Computed values

Sc$_{3}$PtNi$_{2}$ (space group No. 123), Zr incorporated on the Sc sublattice (ZrSc) (8-fold site), site fraction 1/12; LDA; mean density of states in a window of roughly ±0.4 eV centred on E$_{F}$: 0.723 states/eV per atom
La2RuZn3 (space group R-3m), neutral Zn-on-La antisite, 24-atom cell; r2SCAN-L; mean density of states in a window of roughly ±0.4 eV centred on E$_{F}$: 0.672 states/eV per atom
(100) RhPt$_{2}$Zn surface (space group No. 139), 5.8 Å thick; r2SCAN; surface energy: 2.02 J/m2
(11$\bar{2}$0) CuHfNS surface (space group No. 166), 7.2 Å thick; HSE12; ionisation energy: 6.13 eV